Calculated properties

Q: What does DFT-PBEsol give for ordered HgS₀.₂₅Se₀.₂₅Te₀.₅ (space group Cm, monoclinic)?
A: The formation enthalpy is -0.14 eV per atom.

Task: estimate the DFT-PBEsol result for CaO₂Zn (space group P3m1, trigonal).
Answer: formation enthalpy -2.09 eV per atom

Q: What does PET-OMAD-S (machine-learned potential) give for Tl3Ge (space group P63/mmc)?
A: The formation enthalpy is 0.16 eV per atom.

Task: estimate the DFT-PBE result for δ-niobium nitride.
Answer: formation enthalpy -0.98 eV per atom
Measurements on NbN (phase not stated) find a formation enthalpy of -236.4 kJ/mol (298.15 K).

Task: estimate the MACE-MPA-0 (machine-learned potential) result for Fe₅NiPt₂ (space group Cmmm, orthorhombic).
Answer: formation enthalpy -0.11 eV per atom

Task: estimate the DFT-PBEsol result for GdLaNi₄ (space group F4̄3m, cubic).
Answer: formation enthalpy -0.38 eV per atom

Q: What does TPSS give for ordered PbS₀.₅Se₀.₅ (space group P4/nmm, tetragonal) (remark: doubtful: it includes the strain energy of another functional's geometry)?
A: The formation enthalpy is -0.58 eV per atom.

Q: What does DFT-PBE give for GePt₃Si₂Ti₃ (space group P6̄2m, hexagonal) (remark: doubtful: it includes the strain energy of another functional's geometry)?
A: The formation enthalpy is -0.88 eV per atom.

Q: What does DFT (r2SCAN) give for BiHf₂NaO₆ (space group P4mm, tetragonal)?
A: The formation enthalpy is -2.91 eV per atom.

Q: What does LAK give for Bi2S3 (space group R-3m) (remark: doubtful: it includes the strain energy of another functional's geometry)?
A: The formation enthalpy is -0.36 eV per atom.
Experiment gives Bi2S3 (Pnma) a formation enthalpy of -143 kJ/mol, or -0.296 eV/atom (298 K).

Task: estimate the DFT-PBEsol result for θ-tantalum nitride (space group P6̄m2, hexagonal).
Answer: formation enthalpy -1.36 eV per atom
In experiments on TaN (phase not stated), the formation enthalpy is -59 kcal/mol (298 K).

Q: What does DFT-PBE give for C₃Ge₂Si₅ (space group Imm2, orthorhombic)?
A: The formation enthalpy is 0.13 eV per atom.

Q: What does RPBE give for YGaAlN3 (space group Imm2)?
A: The formation enthalpy is -0.82 eV per atom.

Q: What does DFT (r2SCAN) give for ordered Ta₀.₅Nb₀.₅ (space group Cmmm, orthorhombic)?
A: The formation enthalpy is 0.00 eV per atom.

Q: What does PET-MAD-S 1.6 (machine-learned potential) give for CuGaAsBr (space group I212121)?
A: The formation enthalpy is -0.31 eV per atom.

Task: estimate the MACE-MPA-0 (machine-learned potential) result for AlCa₃N₃ (space group P4/mmm, tetragonal).
Answer: formation enthalpy -0.83 eV per atom